Calculated properties

At the r²SCAN+rVV10 level, an antiparallel bilayer of H-WTe2 on GaS with its upper layer shifted 1/6 of the cell's long diagonal from AbbA AcA stacking (sites lettered from the bottom, anions in capitals, strained to a common lattice, AbbA BaB is at 1/3) (remark: not checked against measurements) shows a stacking energy relative to AbbA BaB of 45.07 meV per unit cell, an interlayer distance between facing atomic planes of 3.755 Å and an out-of-plane potential difference (top minus bottom, in vacuum) of -14.9 mV.